With DFT (r2SCAN), we obtain for ordered Ge₀.₅Si₃.₅C (space group R3m) (-1.5% (112̄0) biaxial strain) a (112̄0) out-of-plane strain of 0.901 %. Calculations on SiC (space group P3m1) (-1% (112̄0) biaxial strain) with DFT (PBEsol) yield a (112̄0) out-of-plane strain of 0.356 %. Calculations on BaRh₃Sn₂ (space group P6/mmm) (-3% (112̄0) biaxial strain) with DFT (r2SCAN) yield a (112̄0) out-of-plane strain of 2.881 %. Calculations on FeCo₉Pt₂ (space group P3m1) (+2% (112̄0) biaxial strain) with DFT (PBEsol) yield a (112̄0) out-of-plane strain of -1.378 %. Calculations on Cd₇BeS₆Se₂ (space group P3m1) (+2% (112̄0) biaxial strain) with hybrid DFT (HSE06) yield a (112̄0) out-of-plane strain of -2.121 %. With DFT (r2SCAN), we obtain for TaNbPd6 (space group P-6m2) (+1% biaxial strain in the (11-20) plane) a (112̄0) out-of-plane strain of -0.735 %. Calculations on MoSiGe (space group P3₂12) (-1.5% (112̄0) biaxial strain) with DFT (r2SCAN) yield a (112̄0) out-of-plane strain of 0.803 %. With hybrid DFT (HSE06), we obtain for In5AlP4As2 (space group P3m1) (+3% biaxial strain in the (11-20) plane) a (112̄0) out-of-plane strain of -1.771 %. With DFT (r2SCAN), we obtain for NiCr₂SnO₆ (space group R3) (+1.5% (112̄0) biaxial strain) a (112̄0) out-of-plane strain of -1.275 %. With DFT (r2SCAN), we obtain for Cu₆Hf₂TaAs₆ (space group P3̄1m) (-1.5% (112̄0) biaxial strain) a (112̄0) out-of-plane strain of 1.569 %. Calculations on Ag₄CuIn₃ (space group P3m1) (+0.8% (112̄0) biaxial strain) with DFT (r2SCAN) yield a (112̄0) out-of-plane strain of -0.865 %. Calculations on CeZnIn (space group P6₃/mmc) (+2.25% (112̄0) biaxial strain) with DFT (PBEsol) yield a (112̄0) out-of-plane strain of -1.327 %.